* pyrochlore lanthanum dititanate (space group Fd-3m), Al-for-Ti substitution (AlTi), 1/8 substitution: DFT (PBEsol) lattice constant a 10.36 Å, mean distance from the doped site to its 6 nearest neighbours 1.963 Å, change in volume per atom -0.356 %
* lutetium tantalate (LuTaO4) (space group P2/c), La-for-Lu substitution (LaLu), 1/4 substitution: PET-OMat-S (machine-learned potential) substitution energy 0.6 eV
* TiPBr (space group Pmmn), Sc-for-Ti substitution (ScTi), 1/8 substitution: PBE+D3(BJ) lattice constant a 3.530 Å, lattice constant b 4.875 Å, lattice constant c 7.612 Å, mean distance from the doped site to its 6 nearest neighbours 2.582 Å, change in volume per atom 2.080 %
* TeSeO6 (space group P21/c): DFT (PBEsol) mean electron mass 0.66 electron masses
* (010) GaAlO3 surface (space group Cc), 11.2 Å thick film: r2SCAN meta-GGA mean distance to the nearest neighbour 1.728 Å, distance between the film's outermost nuclei 9.823 Å, shortest distance between two atoms 1.675 Å
* (11-20) ordered Cd0.5Zn0.5Te surface (space group P3m1), 4.5 Å thick film: DFT (PBE) surface energy 0.1 J/m²
* (100) matlockite-type SrFBr surface (space group P4/nmm), 6.3 Å thick film: r2SCAN meta-GGA electron affinity 1.2 eV
* MgPb2Br6 (space group P-31m): PET-MAD-S 1.6+D3(BJ) (machine-learned potential) bulk modulus 33 GPa